## ordinary Ge–Ge bond in the vicinity of the interface of nitrided GeO2 with (001) germanium, 1.1 Å into the Ge from interface 2, total charge 0, reaction: among the atoms of Ge-Ge + NH3, a step that breaks Ge-N, Ge-Ge and N-H and forms Ge-H, Ge-H, Ge-O and Ge-N
DFT (r2SCAN) results
remark: one path at one site in one model; a more direct path may be much lower; an end point may not be fully relaxed; more than one step, with one saddle converged; not checked against measurements
transition-state energy relative to the isolated neutral site and gas-phase NH3: 2.21 eV